Calculations on Pd4NiCuSn2 (Pmmm) (+4.5% shear strain between [010] and [001]) with DFT (PBEsol) (remark: without LO-TO splitting) yield a highest Γ-point phonon frequency of 229 cm⁻¹.
With DFT (PBEsol), we obtain for Na2GaBO4 (I-4) (remark: without LO-TO splitting) a highest Γ-point phonon frequency of 856 cm⁻¹.
Calculations on Hg2CdTe3 (P-3m1) with BEEF-vdW (remark: without LO-TO splitting) yield a highest Γ-point phonon frequency of 93 cm⁻¹.
Calculations on Ag3CuF8 (R-3m) with vdW-DF2 (remark: without LO-TO splitting) yield a highest Γ-point phonon frequency of 428 cm⁻¹.
Calculations on KBeP (P6_3/mmc) with optPBE-vdW (remark: without LO-TO splitting) yield a highest Γ-point phonon frequency of 588 cm⁻¹.
Calculations on V3Nb (Cmcm) with PET-OMat-S (machine-learned potential) (remark: without LO-TO splitting) yield a highest Γ-point phonon frequency of 258 cm⁻¹.
Calculations on TiSiP (P4/nmm) with GAM (remark: without LO-TO splitting) yield a highest Γ-point phonon frequency of 587 cm⁻¹.
Calculations on MgHf3N (Pm-3m) with PET-OMat-S (machine-learned potential) (remark: without LO-TO splitting) yield a highest Γ-point phonon frequency of 521 cm⁻¹.
Calculations on diplatinum silicide (Fm-3m) with DFT (PBEsol) (remark: without LO-TO splitting) yield a highest Γ-point phonon frequency of 337 cm⁻¹.
With PET-OMat-S (machine-learned potential), we obtain for HgIrLi2 (I4/mmm) (remark: without LO-TO splitting) a highest Γ-point phonon frequency of 408 cm⁻¹.
Calculations on C28H24N2O4S4 (P-1) with PET-MAD-S 1.6+D3(BJ) (machine-learned potential) (remark: without LO-TO splitting) yield a highest Γ-point phonon frequency of 3214 cm⁻¹.
With PET-OMat-S (machine-learned potential), we obtain for SrMn2Te3 (P-3m1) (remark: not the ground state; without LO-TO splitting) a highest Γ-point phonon frequency of 155 cm⁻¹.
Calculations on Cs3H2F (P-3m1) with PBEsol+D3 (remark: without LO-TO splitting) yield a highest Γ-point phonon frequency of 742 cm⁻¹.
Calculations on Al3AuO6 (P-1) with MACE-MPA-0 (machine-learned potential) (remark: without LO-TO splitting) yield a highest Γ-point phonon frequency of 737 cm⁻¹.
With DFT (PBEsol), we obtain for Ag7Au (C2/m) (remark: without LO-TO splitting) a highest Γ-point phonon frequency of 176 cm⁻¹.
With PET-OMat-S (machine-learned potential), we obtain for FeZn5 (Cmmm) (remark: without LO-TO splitting) a highest Γ-point phonon frequency of 212 cm⁻¹.
Calculations on La2FeRhO6 (R-3) with SevenNet-l3i5 (machine-learned potential) (remark: without LO-TO splitting) yield a highest Γ-point phonon frequency of 612 cm⁻¹.
Calculations on Nb4ZrB6 (Cmmm) with PET-OMat-S (machine-learned potential) (remark: without LO-TO splitting) yield a highest Γ-point phonon frequency of 670 cm⁻¹.
Calculations on Cd3Zn2SSe4 (R3m) with Stillinger-Weber (force field) (remark: without LO-TO splitting) yield a highest Γ-point phonon frequency of 369 cm⁻¹.
With DFT (PBEsol), we obtain for SrCuOF (P4/nmm) (remark: without LO-TO splitting) a highest Γ-point phonon frequency of 398 cm⁻¹.
With SevenNet-0 (machine-learned potential), we obtain for FeRuAu2O8 (I-4) (remark: doubtful: it relaxed to a cell whose proportions differ from the given one's by over 8%; without LO-TO splitting) a highest Γ-point phonon frequency of 778 cm⁻¹.
Calculations on ZrTiZnGa (I-4m2) with PET-OMat-S (machine-learned potential) (remark: without LO-TO splitting) yield a highest Γ-point phonon frequency of 237 cm⁻¹.
Calculations on In4Al2N3As3 (P3m1) with PET-MAD-S 1.6 (machine-learned potential) (remark: without LO-TO splitting) yield a highest Γ-point phonon frequency of 748 cm⁻¹.
Calculations on SrGeN2O8 (C2/m) with MACE-MPA-0 (machine-learned potential) (remark: without LO-TO splitting) yield a highest Γ-point phonon frequency of 1137 cm⁻¹.
With MACE-MPA-0 (machine-learned potential), we obtain for Mn2CrIr2CuGa2 (P-4m2) (remark: without LO-TO splitting) a highest Γ-point phonon frequency of 239 cm⁻¹.
Calculations on Nb3Cr2Mo3 (Immm) with DFT (PBEsol) (remark: without LO-TO splitting) yield a highest Γ-point phonon frequency of 296 cm⁻¹.
With DFT (PBEsol), we obtain for Al2Zr2TeSe (P4mm) (remark: without LO-TO splitting) a highest Γ-point phonon frequency of 334 cm⁻¹.
With PET-OMat-S (machine-learned potential), we obtain for Cu3NiSe2S2 (Cmm2) (remark: without LO-TO splitting) a highest Γ-point phonon frequency of 304 cm⁻¹.
Calculations on NaCuH2S2 (Pm) with SevenNet-l3i5+D3(BJ) (machine-learned potential) (remark: without LO-TO splitting) yield a highest Γ-point phonon frequency of 2576 cm⁻¹.
Calculations on MnPt2Sb (Fm-3m) with r2SCAN meta-GGA (remark: without LO-TO splitting) yield a highest Γ-point phonon frequency of 172 cm⁻¹.
With MACE-MPA-0 (machine-learned potential), we obtain for GeSb2Se4 (I-4m2) (remark: without LO-TO splitting) a highest Γ-point phonon frequency of 142 cm⁻¹.
With r2SCAN meta-GGA, we obtain for ordered Ge0.5Si0.5O2 (I4_1md) (-3% biaxial strain in the (001) plane) (remark: without LO-TO splitting) a highest Γ-point phonon frequency of 980 cm⁻¹.